{"compound": "Bi5Cu4S10", "space_group": "C2/m", "system": "(201) surface", "method": "r²SCAN+rVV10", "surface energy γ [J/m^2]": 0.48}
{"compound": "AgCu2PTe4", "space_group": "I-42m", "system": "(211) surface", "method": "r²SCAN+rVV10", "surface energy γ [J/m^2]": 0.49}